Computed values

With r2SCAN, we obtain for a-Ta52W48 (remark: a learned potential made the glass) a mass density ρ_m of 17.22 g/cm³, a mean coordination of 12.8, an average bond distance of 2.947 Å and a formation energy of 0.249 eV atom⁻¹.
Calculations on non-crystalline Ge33Se30Si17Te20 with r2SCAN+rVV10 (remark: a learned potential made the glass) yield a mass density ρ_m of 4.474 g/cm³, an elastic modulus (E) of 28.1 GPa, a mean coordination of 2.98, an average bond distance of 2.493 Å and a formation energy of -0.0886 eV atom⁻¹.
Calculations on non-crystalline Ge12S68Si20 with HSE06 (remark: a learned potential made the glass) yield a theoretical bandgap energy with band tails omitted of 3.29 eV.
Calculations on non-crystalline SiYOxNy (Si:Y = 69:31, O:N = 50:50) with r2SCAN with HSE06's shift (remark: a learned potential made the glass) yield a theoretical Tauc-plot optical bandgap of 4.61 eV and a real part of the refractive index at 633 nm of 1.926.
With r2SCAN with HSE06's shift, we obtain for non-crystalline Ag5Sb39Se56 (remark: a learned potential made the glass; this method failed a lab check: Tauc gap, between like materials) a theoretical Tauc-plot optical bandgap of 1.28 eV.
With r2SCAN with HSE06's shift, we obtain for non-crystalline Sb0.5Se0.3Ge0.2 (remark: a learned potential made the glass) a real part of the refractive index at 1550 nm of 5.101.
With r2SCAN with HSE06's shift, we obtain for amorphous As44Sb13Ge6Te37 (remark: a learned potential made the glass) a real part of the refractive index at 1550 nm of 4.483.
Calculations on non-crystalline Si-N (30 at.% N, balance Si, density 2.320 g/cm³) with r2SCAN (remark: a learned potential made the glass) yield an ε(0) of 13.2.
Calculations on non-crystalline SiBOxNy (Si:B = 83:17, O:N = 37:63) with r2SCAN+rVV10 (remark: a learned potential made the glass) yield a mass density ρ_m of 2.719 g/cm³, an elastic modulus (E) of 173 GPa, an average cation coordination number of 3.83, an average bond distance of 1.672 Å and a formation energy of -1.64 eV atom⁻¹.
Calculations on non-crystalline Se0.5Ge0.3Te0.2 with r2SCAN+rVV10 (remark: a learned potential made the glass) yield a mass density ρ_m of 4.541 g/cm³, an elastic modulus (E) of 17.4 GPa, a mean coordination of 2.61, an average bond distance of 2.455 Å and a formation energy of -0.131 eV atom⁻¹.
With a learned potential, we obtain for non-crystalline Ge34Se41.6Te24.4 a ρ_mass of 4.569 g/cm³, an atomic number density of 31.03 atoms/nm³ and a mean coordination number ⟨r⟩ of 2.70.
Calculations on amorphous Sb50Se45S5 with r2SCAN+rVV10 (remark: a learned potential made the glass) yield a mass density ρ_m of 5.311 g/cm³, an elastic modulus (E) of 20.8 GPa, a mean coordination of 2.63, an average bond distance of 2.689 Å and a formation energy of -0.127 eV atom⁻¹.
With r2SCAN, we obtain for non-crystalline Si0.52K0.3P0.1B0.08O1.56 (remark: a learned potential made the glass) an ε(0) of 5.54.
With r2SCAN with HSE06's shift, we obtain for amorphous Zr50Hf30La20 oxide (remark: a learned potential made the glass) a theoretical Tauc-plot optical bandgap of 5.19 eV and a real part of the refractive index at 633 nm of 2.137.
Calculations on non-crystalline Ge27Se45Te28 with r2SCAN with HSE06's shift (remark: a learned potential made the glass) yield a real part of the refractive index at 1550 nm of 2.887.
Calculations on non-crystalline S18Si32Te50 with r2SCAN with HSE06's shift (remark: a learned potential made the glass) yield a real part of the refractive index at 1550 nm of 2.662.
Calculations on amorphous Mg36Si30Al29Ti5 oxide with HSE06 (remark: a learned potential made the glass) yield a theoretical electronic band gap taking tail states into account of 5.02 eV.
With r2SCAN+rVV10, we obtain for non-crystalline Zn0.54Si0.26W0.2O1.66 (remark: a learned potential made the glass) a mass density ρ_m of 5.023 g/cm³, an elastic modulus (E) of 65.1 GPa, an average cation coordination number of 4.32, an average bond distance of 1.862 Å and a formation energy of -2.18 eV atom⁻¹.
With r2SCAN, we obtain for amorphous Si52La40Ge8 oxide (remark: a learned potential made the glass) an ε(0) of 11.4.
Calculations on non-crystalline Hf0.5Ta0.26Nb0.24O2.25 with r2SCAN with HSE06's shift (remark: a learned potential made the glass) yield a theoretical Tauc-plot optical bandgap of 4.42 eV and a real part of the refractive index at 633 nm of 2.130.
Calculations on a-Co34Fe51Ta15 with r2SCAN (remark: a learned potential made the glass) yield a mass density ρ_m of 10.06 g/cm³, a mean coordination of 12.7, an average bond distance of 2.619 Å and a formation energy of 0.0706 eV atom⁻¹.
With r2SCAN+rVV10, we obtain for non-crystalline Si0.51Y0.25La0.18Zr0.06O1.785 (remark: a learned potential made the glass) a mass density ρ_m of 4.138 g/cm³, an elastic modulus (E) of 85.7 GPa, an average cation coordination number of 5.35, an average bond distance of 2.087 Å and a formation energy of -3.39 eV atom⁻¹.
With r2SCAN+rVV10, we obtain for non-crystalline Zr0.49Bi0.46Al0.05O1.745 (remark: a learned potential made the glass) a mass density ρ_m of 6.993 g/cm³, an elastic modulus (E) of 90.0 GPa, an average cation coordination number of 5.78, an average bond distance of 2.194 Å and a formation energy of -2.64 eV atom⁻¹.
With r2SCAN, we obtain for amorphous Si77B14Y9 oxynitride with 47% N (remark: a learned potential made the glass) an ε(0) of 7.04.